DFT results

## InGaZnO$_{4}$ quenched into the amorphous state at 270 K ps⁻¹, H atom (of a hydroxyl; nearest O at 0.973 and 1.98 Å; its O has Ga at 1.91 Å (which has 4 O), In at 2.24 Å (5 O), Zn at 2.33 Å (5 O)) at interstitial H (charge -1; as a hydroxyl; nearest metals Ga at 2.5 Å, Zn at 2.6 Å, Ga at 2.6 Å, In at 2.8 Å and Ga at 3.0 Å)
LAK on r2SCAN geometries results
remark: such values missed their lab check, which had only other elements; a learned potential made the glass; metals trap two of the electrons, and in HSE06 such forms are almost never as stable as charge +1; includes a lasting rearrangement of the glass
²H quadrupole coupling constant C_Q: 0.266 MHz
η$_{Q}$: 0.04

## amorphous oxide of In and Ga in the atomic ratio 1:1, H atom (neighbours Ga at 1.56 Å (which has 3 O); nearest O at 2.44 and 2.71 Å) at interstitial H (charge -1; as H on metal; nearest metals Ga at 1.6 Å, Ga at 2.5 Å, Ga at 2.5 Å, In at 2.9 Å and Ga at 3.2 Å)
LAK on r2SCAN geometries results
remark: such values missed their lab check, which had only other elements; a learned potential made the glass; usually not the lowest form at this charge
²H quadrupole coupling constant C_Q: 0.080 MHz
η$_{Q}$: 0.04

## amorphous oxide with a metal composition of In:Ga:Zn = 2:2:1, H atom (neighbours In at 1.82 Å (which has 5 O), In at 2.06 Å (5 O); nearest O at 2.54 and 2.63 Å) at interstitial H (charge -1; as H on metal; nearest metals In at 1.8 Å, In at 2.1 Å, Ga at 3.3 Å, Zn at 3.4 Å and In at 3.6 Å)
LAK on r2SCAN geometries results
remark: such values missed their lab check, which had only other elements; a learned potential made the glass; usually not the lowest form at this charge
²H quadrupole coupling constant C_Q: 0.050 MHz
η$_{Q}$: 0.48

## amorphous oxide with a metal composition of In:Ga:Zn = 2:1:1, H atom (neighbours Zn at 1.70 Å (which has 3 O), Ga at 1.99 Å (2 O), In at 2.14 Å (5 O); nearest O at 2.69 and 2.88 Å) at an O vacancy holding one H (charge -1; as H on metal; the missing O was bonded to 1 In, 1 Ga and 1 Zn; nearest metals Zn at 1.9 Å, In at 2.2 Å, Ga at 2.4 Å, Ga at 3.0 Å and Ga at 3.4 Å)
r2SCAN results
remark: such values missed their lab check, which had only other elements; a learned potential made the glass; metals trap two of the electrons, and in HSE06 such forms are almost never as stable as charge +1; includes a lasting rearrangement of the glass
²H quadrupole coupling constant C_Q: 0.037 MHz
η$_{Q}$: 0.79

## amorphous oxide with a metal composition of In:Ga:Zn = 1:3:6, H atom (neighbours Ga at 1.54 Å (which has 3 O); nearest O at 2.82 and 2.87 Å) at an O vacancy holding one H (charge -1; as H on metal; the missing O was bonded to 1 In, 1 Ga and 1 Zn; nearest metals Ga at 2.1 Å, Zn at 2.3 Å, Zn at 3.1 Å, In at 3.4 Å and Zn at 3.5 Å)
r2SCAN results
remark: such values missed their lab check, which had only other elements; a learned potential made the glass; it may ionize in a larger cell; metals trap two of the electrons, and in HSE06 such forms are almost never as stable as charge +1
²H quadrupole coupling constant C_Q: 0.077 MHz
η$_{Q}$: 0.02

## amorphous oxide of In and Zn in the atomic ratio 1:2, H atom (neighbours In at 1.86 Å (which has 5 O), In at 1.94 Å (5 O); nearest O at 2.63 and 2.73 Å) at interstitial H (charge -1; as H on metal; nearest metals In at 1.9 Å, In at 1.9 Å, In at 3.1 Å, Zn at 3.1 Å and Zn at 3.2 Å)
HSE06 on r2SCAN geometries results
remark: such values missed their lab check, which had only other elements; a learned potential made the glass; usually not the lowest form at this charge
²H quadrupole coupling constant C_Q: 0.072 MHz
η$_{Q}$: 0.08

## amorphous oxide with a metal composition of In:Ga:Zn = 1:3:2, H atom (of a hydroxyl; nearest O at 0.973 and 2.19 Å; its O has Ga at 1.86 Å (which has 4 O), In at 2.13 Å (5 O)) at interstitial H (charge +1; as a hydroxyl; nearest metals Ga at 2.3 Å, Zn at 2.7 Å, In at 2.7 Å, Ga at 2.9 Å and In at 2.9 Å)
HSE06 on r2SCAN geometries results
remark: such values missed their lab check, which had only other elements; a learned potential made the glass
²H quadrupole coupling constant C_Q: 0.273 MHz
η$_{Q}$: 0.07

## amorphous oxide with a metal composition of In:Ga:Zn = 5:1:6, H atom (neighbours Ga at 1.62 Å (which has 3 O), Zn at 1.88 Å (3 O); nearest O at 2.71 and 2.88 Å) at an O vacancy holding one H (charge -1; as H on metal; the missing O was bonded to 1 In, 1 Ga and 1 Zn; nearest metals Ga at 1.8 Å, Zn at 2.1 Å, In at 2.7 Å, In at 3.0 Å and Zn at 3.0 Å)
HSE06 on r2SCAN geometries results
remark: such values missed their lab check, which had only other elements; a learned potential made the glass; it may ionize in a larger cell; metals trap two of the electrons, and in HSE06 such forms are almost never as stable as charge +1; includes a lasting rearrangement of the glass
²H quadrupole coupling constant C_Q: 0.068 MHz
η$_{Q}$: 0.28

## amorphous oxide of Ga and Zn in the atomic ratio 1:5, H atom (of a hydroxyl; nearest O at 0.980 and 2.10 Å; its O has Zn at 1.97 Å (which has 4 O), Zn at 2.05 Å (4 O), Zn at 2.06 Å (4 O)) at interstitial H (charge -1; as a hydroxyl; nearest metals Zn at 2.5 Å, Zn at 2.6 Å, Zn at 2.7 Å, Zn at 3.0 Å and Zn at 3.0 Å)
r2SCAN results
remark: such values missed their lab check, which had only other elements; a learned potential made the glass; it may ionize in a larger cell; metals trap two of the electrons, and in HSE06 such forms are almost never as stable as charge +1
²H quadrupole coupling constant C_Q: 0.254 MHz
η$_{Q}$: 0.02

## amorphous In-Ga-Zn oxide (In:Ga:Zn = 1:4:1), H atom (neighbours Ga at 1.53 Å (which has 4 O); nearest O at 2.50 and 2.63 Å) at an O vacancy holding one H (charge -1; as H on metal; the missing O was bonded to 1 In and 2 Ga; nearest metals Ga at 1.7 Å, In at 1.8 Å, Ga at 2.3 Å, Ga at 3.2 Å and Ga at 3.3 Å)
LAK on r2SCAN geometries results
remark: such values missed their lab check, which had only other elements; a learned potential made the glass; metals trap two of the electrons, and in HSE06 such forms are almost never as stable as charge +1
²H quadrupole coupling constant C_Q: 0.090 MHz
η$_{Q}$: 0.03

## amorphous oxide with a metal composition of In:Ga:Zn = 3:1:2, H atom (of a hydroxyl; nearest O at 0.999 and 1.62 Å; its O has In at 2.20 Å (which has 6 O), In at 2.20 Å (4 O), In at 2.25 Å (6 O)) at an O vacancy holding two H (charge +2; as one H on metal and a hydroxyl; the missing O was bonded to 2 In, 1 Ga and 1 Zn; nearest metals In at 2.0 Å, In at 2.2 Å, Ga at 2.2 Å, Zn at 2.9 Å and Ga at 3.4 Å)
LAK on r2SCAN geometries results
remark: such values missed their lab check, which had only other elements; a learned potential made the glass
²H quadrupole coupling constant C_Q: 0.190 MHz
η$_{Q}$: 0.06

## amorphous oxide with a metal composition of In:Ga:Zn = 4:2:3, H atom (neighbours Ga at 1.58 Å (which has 3 O), Zn at 1.96 Å (3 O); nearest O at 2.59 and 2.81 Å) at an O vacancy holding one H (charge +1; as H on metal; the missing O was bonded to 1 In, 1 Ga and 2 Zn; nearest metals Ga at 1.7 Å, Zn at 2.1 Å, In at 2.5 Å, Zn at 2.8 Å and Zn at 3.5 Å)
r2SCAN results
remark: such values missed their lab check, which had only other elements; a learned potential made the glass
²H quadrupole coupling constant C_Q: 0.073 MHz
η$_{Q}$: 0.26